{"formula": "Hg₀.₁₂₅Cd₀.₅₆₂₅Mg₀.₃₁₂₅Se₀.₂₅Te₀.₇₅/Hg₀.₀₆₂₅Mg₀.₉₃₇₅Te interface, coherently strained to (110)-oriented CdTe", "xc": "HSE06+SOC", "ΔEc (second layer relative to the first layer) [eV]": 1.11, "ΔEv (first layer relative to the second layer) [eV]": 0.360, "calculated band gap Eg of the first layer [eV]": 1.18, "calculated band gap Eg of the second layer [eV]": 2.65}
{"formula": "ruthenium aluminide (110)–single-layer molybdenum disulfide interface", "xc": "r2SCAN+rVV10", "energy per unit area to separate the interface into unrelaxed slabs [J/m²]": 1.64, "vertical distance between the monolayer and the surface [Å]": 2.27, "WF of the contact [eV]": 4.86, "sheet-induced vacuum level shift [eV]": 0.0925}